First-principles data

When TaSi2 (P6222) is measured, the work function is 4.71 eV (298 K). When the (001) surface plane of tantalum disilicide (I4/mmm) (d_slab = 12.2 Å) is calculated with revPBE, the vacuum work function is 4.23 eV.